Computed values

Q: What does PET-OMat-S (machine-learned potential) give for rhombohedral Nb2Li16N8O (R-3) (+0.8% (0001) biaxial strain)?
A: The strain energy per atom is 0.585 meV/atom and the mean in-plane stress σ∥ (positive = tensile) is 1.192 GPa.